Si, (Ge_{Si}–Pt_{Si}) defect complex, net spin 0 μB at charge +2 and 1 μB at charge +1
functional: hybrid DFT (HSE06)
remark: the pair isn't bound at some charges; such barriers missed their lab check, and real ones can be far lower
Marcus barrier for electron capture in charge state +2: 1.54 eV
classical hole capture barrier at charge +1 from the configuration coordinate diagram: 0.01 eV
Marcus barrier height for hole trapping at the defect with charge +1: 0.01 eV